Simulation summary

According to r²SCAN, Cu1 Ge1 Pt2 in Cmcm has an interband contribution to ε2 at 0.5 eV of 38, an interband contribution to ε2 at 0.75 eV of 35, an interband contribution to ε2 at 1 eV of 36, an interband contribution to ε2 at 1.25 eV of 24, an interband contribution to ε2 at 1.5 eV of 19 and an interband contribution to ε2 at 2 eV of 16.
At the r²SCAN level, the 121Sb Mössbauer spectrum of Hf1 Sb1 Zr1 in Pnma shows a Sb IS vs. InSb of 2.42 mm/s, a quadrupole coupling eQV_zz at the Sb site of -3.12 mm/s, an EFG tensor eigenvalue Vzz for Sb of 7.11 ×10²¹ V/m² and a (Vxx − Vyy)/Vzz at the Sb site of 0.12.
At the r²SCAN level, Cl18 K2 Nb6 Y1 in R-3 shows an energy above hull (E_hull) of 10 meV per atom, an energy of cohesion of 4.32 eV atom⁻¹ and a mass density of 3.49 g/cm3.
At the r²SCAN level, Au5 Ti3 in P4/mmm shows a calculated band-gap energy (incl. SOC) of 0.00 eV.
According to r2SCAN+rVV10, C6H16CdN2O11 in C2/c has a formation energy from the elements of -0.87 eV atom⁻¹.
According to r2SCAN+rVV10 shifted to the HSE06 gap, Cl8 H2 Rb1 Sb1 in P-1 has a lowest photon energy with direct absorption coefficient α_dir ≥ 1 μm⁻¹ of 3.59 eV, a calculated E_onset − Eg of 0.20 eV, a lowest photon energy with direct absorption coefficient α_dir ≥ 10 μm⁻¹ of 4.29 eV, a direct optical absorption coefficient α at λ = 589 nm of 0.00 per μm and a theoretical maximum power conversion efficiency of a 0.5 μm thick solar cell from direct absorption of 0.9 %.
According to r²SCAN, Ba5 O14 P3 in P6_3/m has a bulk/shear modulus ratio of 2.55, a speed of longitudinal sound waves of 4.74 km/s, a transverse sound velocity of 2.40 km/s, an average sound velocity of 2.69 km/s, a θD of 319 K and a minimum phonon thermal conductivity of 0.84 W/(m·K).
At the r²SCAN level, Ag1 La1 Pd1 Sr1 in Amm2 shows a ħω_p (intraband, unscreened) of 3.81 eV, a minimum Drude plasma frequency over polarization directions of 3.44 eV, an energy of the lowest-lying plasmon of 8.59 eV, a quasi-static Q_LSPR (−ε1/ε2) at 633 nm of 0.20, an absorptance averaged over the solar spectrum in the opaque limit of 44 % and a T_vis of a 10 nm film of 36 %.
At the r²SCAN level, H4 Mg1 Yb1 in Cmc2_1 shows a number of electrons in occupied 5d states per Yb atom of 1.9, a band center ε_5d − E_VBM of occupied Yb states of -5.13 eV, a number of electrons in occupied 4f states per Yb atom of 13.8, a band center ε_4f − E_VBM of occupied Yb states of -0.23 eV, a number of electrons in occupied 1s states per H atom of 1.3 and a band center ε_1s − E_VBM of occupied H states of -5.28 eV.
According to r²SCAN, Fe1 Pd2 V1 in P4/mmm has an EFG tensor eigenvalue Vzz for Pd of 4.44 ×10²¹ V/m², a (Vxx − Vyy)/Vzz at the Pd site of 0.94, an abs(CQ) for Pd of 70.8 MHz and a highest nuclear quadrupole resonance frequency of palladium of 18.9 MHz.
According to r²SCAN, F6 Li1 Rb1 Si1 in P312 has a formation energy from the elements of -3.38 eV atom⁻¹.
At the r2SCAN+rVV10 level, C13H17BCl2N2 in Cc shows a bulk modulus B of 11 GPa.
According to r²SCAN, Ag2 F6 Sc1 in Pnnm has a 11 component of the elastic stiffness tensor in Voigt notation of 26.6 GPa, a 12 component of the elastic stiffness tensor in Voigt notation of 22.8 GPa, a 13 component of the elastic stiffness tensor in Voigt notation of 39.8 GPa, a 22 component of the elastic stiffness tensor in Voigt notation of 65.9 GPa, a 23 component of the elastic stiffness tensor in Voigt notation of 39.0 GPa and a 33 component of the elastic stiffness tensor in Voigt notation of 98.9 GPa.
At the r²SCAN level, distorted perovskite SrHfS3 shows an average Bader volume per Sr atom of 18.6 Å3, an average Bader volume per Hf atom of 12.2 Å3 and an average Bader volume per S atom of 28.5 Å3.
According to r²SCAN, In6 Pd3 Sr2 in P-62m (remark: metallic, and in good metals electrons carry most of the heat) has a bulk/shear modulus ratio of 2.81, a speed of longitudinal sound waves of 3.56 km/s, a transverse sound velocity of 1.75 km/s, an average sound velocity of 1.96 km/s, a θD of 200 K and a minimum phonon thermal conductivity of 0.46 W/(m·K).
At the r²SCAN level, Fe1 Si1 Ti1 in P-62m shows a ρλ along the worst axis of 38.5 ×10⁻¹⁶ Ω m².
According to r2SCAN+rVV10 shifted to the HSE06 gap, Br6 Cs1 Li1 Np1 in P-31c has a lowest photon energy with direct absorption coefficient α_dir ≥ 1 μm⁻¹ of 3.25 eV, a calculated E_onset − Eg of 0.01 eV, a lowest photon energy with direct absorption coefficient α_dir ≥ 10 μm⁻¹ of 3.93 eV, a direct optical absorption coefficient α at λ = 589 nm of 0.00 per μm and a theoretical maximum power conversion efficiency of a 0.5 μm thick solar cell from direct absorption of 1.3 %.
According to r²SCAN, Mg(ClO4)2 in P21/c has an EFG tensor eigenvalue Vzz for Mg of 0.25 ×10²¹ V/m², a (Vxx − Vyy)/Vzz at the Mg site of 0.89, an abs(CQ) for Mg of 1.18 MHz, a highest nuclear quadrupole resonance frequency of magnesium of 0.318 MHz, an EFG tensor eigenvalue Vzz for Cl of -2.45 ×10²¹ V/m² and a (Vxx − Vyy)/Vzz at the Cl site of 0.53.
According to r²SCAN, Au3 La2 Y2 in I2_13 has a D(EF) of 0.99 per eV per atom.
According to r2SCAN+rVV10, MnIn2Zr2Se6 in C2/m has a hole mass 5° off the ab-plane normal of 0.16 m0, an effective mass of holes at 5° to the a-axis of 0.42 m0 and an effective mass of holes in the b direction of 2.0 m0.
According to r²SCAN, Ba2Zn2Si in C2/m has a Drude plasma frequency of 2.07 eV, a Fermi-surface rms average of vF of 3.11 ×10⁵ m/s, a ρ·λ of 38.7 ×10⁻¹⁶ Ω m², a smallest intraband plasma frequency of 1.40 eV, a maximum plasma energy ħω_p of 2.40 eV and a best-axis ρλ of 30.8 ×10⁻¹⁶ Ω m².
At the r²SCAN level, Ba2 F1 N1 in Fd-3m shows a dE_g/dP of -33.8 meV/GPa, a calculated slope of Eg versus the natural logarithm of volume of 1.81 eV, a calculated logarithmic volume derivative of the minimum direct bandgap of 1.81 eV and a bulk modulus of elasticity of 53.6 GPa.
At the r²SCAN level, Al1 Ba1 Cu1 in Pnma shows a Drude plasma frequency of 2.41 eV, a Fermi-surface rms average of vF of 3.82 ×10⁵ m/s, a ρ·λ of 35.4 ×10⁻¹⁶ Ω m², a smallest intraband plasma frequency of 1.64 eV, a maximum plasma energy ħω_p of 3.08 eV and a best-axis ρλ of 24.1 ×10⁻¹⁶ Ω m².
At the r2SCAN+rVV10 level, Cs1 Cu2 I3 in Cmcm shows a mass density of 5.23 g/cm3. Experiment gives it a density of 5.01 g/cm³ (single crystal).
According to r2SCAN+rVV10 shifted to the HSE06 gap, Ce1 Cu2 K2 Se4 in C2/m has a calculated E_onset − Eg of 0.19 eV, a lowest photon energy with direct absorption coefficient α_dir ≥ 10 μm⁻¹ of 1.88 eV, a direct optical absorption coefficient α at λ = 589 nm of 15 per μm and a theoretical maximum power conversion efficiency of a 0.5 μm thick solar cell from direct absorption of 23.8 %.
At the r²SCAN level, Cu1 N1 Ti2 Zr1 in P4/mmm shows a reflectance at a wavelength of 450 nm of 53 %, a reflectance at a wavelength of 550 nm of 48 %, a reflectance at a wavelength of 633 nm of 53 % and a reflectance at a wavelength of 650 nm of 53 %.
According to r2SCAN+rVV10, Ba3 Ga2 Sb4 in C2/m has a real permittivity ε′ at 633 nm of 9.8 and an imaginary part of the dielectric function at 633 nm of 13.
According to r2SCAN+U, Am1 Fe4 Gd3 O12 in Pm has a conduction-band density-of-states effective mass of 6.7 m0, an effective density of states for electrons at T = 300 K of 4.3e+20 per cm³, a CB1–CB2 separation within the CBM spin channel of 0.73 eV, a separation between the spin-up and spin-down conduction band minima of 0.80 eV, a m*_DOS,h of 16 m0 and an effective density of states at the valence band edge at 300 K of 1.6e+21 per cm³.
At the r²SCAN level, Cu1 Ga1 Y4 Zn2 in R-3m shows a Drude plasma frequency of 3.77 eV, a Fermi-surface rms average of vF of 3.94 ×10⁵ m/s, a ρ·λ of 14.6 ×10⁻¹⁶ Ω m², a smallest intraband plasma frequency of 3.74 eV, a maximum plasma energy ħω_p of 3.82 eV and a best-axis ρλ of 14.6 ×10⁻¹⁶ Ω m².
According to r²SCAN, Cr1 Rh1 in Pmma has a max. atomic-sphere spin moment ms of 2.76 μB.
At the r²SCAN level, Al1 Pt2 Zn1 in I4/mmm shows a ħω_p (intraband, unscreened) of 7.48 eV, a minimum Drude plasma frequency over polarization directions of 6.10 eV, an energy of the lowest-lying plasmon of 18.54 eV, a quasi-static Q_LSPR (−ε1/ε2) at 633 nm of 0.55, an absorptance averaged over the solar spectrum in the opaque limit of 36 % and a T_vis of a 10 nm film of 43 %.
According to r2SCAN+rVV10, TlAuBr6 in P-1 has a first-neighbor distance r(Au–Br) of 2.44 angstrom and a first-neighbor distance r(Tl–Br) of 2.52 angstrom.